## N on O's site near the interface of SiO2 on Si(001), interface 2, depth 0.5 Å into a-SiO2, 2 silicon neighbors
HSE results
remark: one site in one model; shallow levels aren't counted
stable defect charge at EF − EV = 0, with EV that of Si: 0.00 e
stable charge state with the Fermi level at the conduction band minimum of Si: -1 e

## In substituting for Si near the interface between Si3N4 and Si(001), 3.9 Å from interface 1 on the Si side
HSE results
remark: one site in one model; shallow levels aren't counted
stable defect charge at EF − EV = 0, with EV that of Si: 1 e
stable charge state with the Fermi level at the conduction band minimum of Si: -1 e